DFT results

According to r2SCAN, V4GaAl [Cmmm] has a states at the Fermi level of 0.82 per eV per atom. According to r2SCAN, Pd$_{3}$Au$_{2}$Al$_{4}$ [C2/m] has a states at the Fermi level of 0.23 per eV per atom. According to r2SCAN, MnCo [Pmm2] has a states at the Fermi level of 0.61 per eV per atom. At the r2SCAN level, La$_{2}$MgZn$_{3}$ [P-3m1] shows a states at the Fermi level of 0.64 per eV per atom.